Computed values

When CdPSe3 on BiClTe is calculated with r²SCAN+rVV10, the binding energy between the layers is 11.8 meV/Å², the interlayer separation is 3.67 Å and the interface dipole energy is -0.0133 eV. We ran r²SCAN+rVV10 on Mo0.25W0.75Se2/PtTeSe bilayer and found that its binding energy between the layers is 16.1 meV/Å², its interlayer separation is 3.44 Å and its interface dipole energy is -0.109 eV. When CdBr2 on WSeS is calculated with r²SCAN+rVV10, the binding energy between the layers is 13.0 meV/Å², the interlayer separation is 3.44 Å and the interface dipole energy is -0.0528 eV. When HfNBr/ZrNCl bilayer is calculated with r²SCAN+rVV10, the binding energy between the layers is 13.6 meV/Å², the interlayer separation is 3.37 Å and the interface dipole energy is 0.0178 eV. When YOBr on antimonene is calculated with r²SCAN+rVV10, the binding energy between the layers is 9.88 meV/Å², the interlayer separation is 3.76 Å and the interface dipole energy is -0.125 eV. When PtO2 on SnSe2 is calculated with r²SCAN+rVV10, the binding energy between the layers is 15.4 meV/Å², the interlayer separation is 3.01 Å and the interface dipole energy is 0.192 eV. We ran r²SCAN+rVV10 on CF on HfNI and found that its binding energy between the layers is 14.2 meV/Å² and its interlayer separation is 3.25 Å. When GaS on HgI2 is calculated with r²SCAN+rVV10, the binding energy between the layers is 9.39 meV/Å², the interlayer separation is 3.59 Å and the interface dipole energy is -0.0352 eV.